Formula, Symmetry, Case, Method, Result
CaReF6, R-3m, on the lattice of SrReF6, HSE06, largest spin moment on one atom 1.849 μB
Co1 Cu7, "Fmmm, #69", -, MACE-MPA-0 (machine-learned potential), volume 12 Å³/atom